The reaction P (second layer) + Ge (top layer) → P (top layer) + Ge (second layer) (direct exchange between the top two layers; the two bonded atoms swap places directly, with no adatom or vacancy to help) on 2×1-reconstructed clean Ge(001) (slab model with a 2.56 nm² lateral cell) was studied in transition-state theory on RPBE//r²SCAN+rVV10 (remark: not checked against measurements; its electronic state is in doubt; the reference surface relaxed to a lower form; this method's largest rise lies between other states), where its log10 of the rate constant in s⁻¹ at 300 °C equals 2.1, its log10 of the rate constant in s⁻¹ at 400 °C equals 3.8 and its log10 of the rate constant in s⁻¹ at 500 °C equals 5.0.

Within HSE06 on r²SCAN geometries, an O atom (bonded to 2 In and 2 Zn; 2.54 Å from the defect) at an O vacancy (charge +2; the missing O was bonded to 2 In and 2 Zn; nearest metals Zn at 1.9 Å, In at 1.9 Å, Zn at 2.0 Å, In at 2.5 Å and Zn at 3.0 Å) in amorphous InZnO_x (In/Zn = 1/2) (remark: such values missed their lab check; a learned potential made the glass; the sign means little, as η is near 1) is found to have a C_Q(¹⁷O) of -2.18 MHz.